Simulation summary

LiMgAsO4 (Pnma) by r2SCAN+rVV10 => formation energy per atom -2.2 eV/atom
TiV₈W₃ (P3m1, #156) by DFT-r2SCAN => cell volume per atom 14 Å3/atom
Mg₂CdSe₃ (Cc, #9), start: r²SCAN by G0W0 from r2SCAN => min. Eg^dir (G0W0, r2SCAN start) 3.55 eV, offset of the smallest direct gap above the band gap in G0W0 starting from r2SCAN 0.00 eV
mullite-type SmMn₂O₅ by r2SCAN+U (remark: 4f moments left out) => magnetic moment 0.0 μB per atom
Ta₂CuGa₃ (P6₃/mmc, #194), compare: mixture by RPBE against the same mixture relaxed again => RPBE formation energy with respect to the mixture of competing phases 5 meV per atom
Y₆O (Pnma, #62) by DFT-r2SCAN => site magnetic moment (max.) 0.16 Bohr magnetons, net magnetization 0.00 T, abs((N_↑ − N_↓)/(N_↑ + N_↓)) at EF 0.00 %, energetic preference for ferromagnetism over the lowest-lying alternative ordering -21 meV per magnetic atom
K₂ZrTe₃ (P2₁/m, #11) by DFT-r2SCAN => shear modulus G 15 GPa, elastic modulus 38 GPa
Ga₂BiTe (P3̄m1, #164) by r2SCAN+rVV10 => shear modulus G 17 GPa, elastic modulus 43 GPa
YMgZn(202̄1) surface (P6̄2m, #189) by DFT-r2SCAN => surface formation energy 1.2 J/m^2
Heusler Co₂VSn, no spin by DFT-r2SCAN => crystal density 9.13 g/cm^3, cohesive energy 4.21 eV/atom, total density of states (TDOS) at EF 2.118 per eV per atom
Ho₂ZnS₄ (Pnma, #62) by DFT-r2SCAN => shear modulus G 31 GPa, elastic modulus 82 GPa
CuHf6N4 (Cmcm) by DFT-r2SCAN => cell volume per atom 13 Å3/atom
Bi₅Ir₂O₁₂(101̄) surface (C2/m, #12) by DFT-r2SCAN => H₂O adsorption energy using the regularized-restored SCAN (r²SCAN) functional -0.72 eV, NH₃ adsorption energy using the regularized-restored SCAN (r²SCAN) functional -0.58 eV, H₂O adsorption energy minus NH₃ adsorption energy with the r2SCAN meta-GGA functional -0.145 eV
TaNb₂B₄ (Immm, #71), cobalt in an interstitial position by DFT-r2SCAN (remark: with the framework broken) => Eb of one added Co atom -5.86 eV
Lu₃Ru₂Cd (P4/mmm, #123) by r2SCAN+rVV10 => elongation of the equilibrium morphology 1, flatness of the equilibrium crystal shape 1.5, largest {hkl} Wulff area fraction 32 %, average surface energy of the equilibrium crystal shape 1.63 J/m^2, formation energy at a particle size of 5 nm -0.228 eV/atom, sphericity of the equilibrium crystal shape 0.92
AgBiCl₄(100) surface (P2/c, #13) by DFT-r2SCAN => surface formation energy 0.1 J/m^2
MoSi15(CN2)8N16 (P1) by DFT-r2SCAN => crystal density 2.38 g/cm^3, energy relative to competing phases 131 meV per atom, cohesive energy 5.88 eV/atom
manganese distannide(001) surface (I4/mcm, #140), slab: large by learned potential, on a structure that it relaxed and DFT didn't => MLIP adsorption energy of O (MLIP-relaxed structure, no DFT relaxation) 0.287 eV
MgHg2CdSe4 (I-42m) by DFT-r2SCAN => crystal density 6.22 g/cm^3, energy relative to competing phases 14 meV per atom, cohesive energy 2.40 eV/atom
ZnIn2SnO6 (R3) by r2SCAN, averaged at 300 K, over all directions => average hole effective mass 4.05 m_e
ZrFeAl (Cmcm, #63) by DFT-r2SCAN => formation energy per atom -0.4 eV/atom
NaTmTi₂O₆ (Pmn2₁, #31) by HSE06+D3 (remark: 4f levels left out) => calculated smallest valence-to-conduction band separation at the same k-point 4.24 eV, calculated electronic band gap Eg with SOC included 4.18 eV
LiTaO2 (P63/mmc) by DD-RSH-CAM with spin-orbit coupling => calculated excess of the smallest direct bandgap over the fundamental bandgap at the DD-RSH-CAM level 0.00 eV
chromous oxide (P4₂/mmc, #131) by DFT-r2SCAN => crystal density 4.90 g/cm^3, cohesive energy 5.11 eV/atom